Computed values

1. monoclinic InGaAl4N2P4 in Cm: PBEsol calculated band gap E_g 0.61 eV